Formula, Symmetry, System, Functional, Result
Cu3O, "P-31m, No. 162", external pressure of 3 GPa, r²SCAN, V/N 10.5 Å³/atom
Ba2Sr4Ni2SO7, "P-1, No. 2", -, PBEsol, formation energy -2.10 eV/atom
InGa5Sb6, "P3m1, No. 156", -, r²SCAN, lowest zone-centre optic mode frequency (negative when imaginary) 28.07 cm^-1
TiNiGe, "F-43m, No. 216", with the lattice vectors of TiNiSn, LDA, maximum local spin moment 0.000 Bohr magnetons